Computed values

1. ScAlCO(01-12) on MoSe2(0001): r2SCAN+rVV10 interface separation energy 0.419 J m⁻², smallest cross-interface atomic separation 2.66 Å, interfacial dipole energy -0.655 eV
2. GaP(110) on CsBr(110): r2SCAN+rVV10 interface separation energy 0.283 J m⁻², smallest cross-interface atomic separation 2.52 Å, interfacial dipole energy 1.64 eV
3. IrAs3(110) on cubic CdS(110): r2SCAN+rVV10 interface separation energy 1.22 J m⁻², smallest cross-interface atomic separation 2.39 Å, interfacial dipole energy -0.703 eV
4. Fm-3m Co(111) on I4/mmm La2O2Te(103): r2SCAN+rVV10 (remark: this method failed a lab check: work of separation) interface separation energy 1.60 J m⁻²